First-principles data

Sn$_5$SiC$_6$ (P31m), B substituting for C ($\mathrm{B_{C}}$) (site 3 of 3), on 1 of 18 sublattice sites by r2SCAN → cell length a 6.039 Å, c 5.729 Å, average distance from the impurity site to the 4 nearest atoms 2.181 Å, relative change in mean atomic volume 0.815 %
beta-MgPd$_3$ by r2SCAN+SOC → density of states within about 0.4 eV of the Fermi energy 0.767 states/eV per atom
AlB2-type YB2 (P6/mmm), (11-20) surface, 6.5 Å film by r2SCAN → work function Φ 2.66 eV
ordered In$_{0.5}$Ga$_{0.5}$As$_{0.5}$Sb$_{0.5}$ (P3m1), (11$\bar{2}$0) facet, d$_{slab}$ = 6.6 Å by PBE → mean nearest-neighbor separation 2.575 Å, separation of the film's two opposite outermost atomic planes 4.899 Å, minimum distance between any two atoms 2.453 Å